Within LDA, a (110)-oriented surface of HgGeSb$_2$ [I$\bar{4}$2d] (film 9.0 angstroms in thickness) is found to have a mean density of states in a window of roughly ±0.2 eV centred on E$_F$ of 0.089 states/eV per atom.

The (11-20) surface of Rh3Cu [P-6m2] (8.0 Å film) was studied in r2SCAN-L, where its mean density of states in a window of roughly ±0.2 eV centred on E$_F$ equals 1.435 states/eV per atom.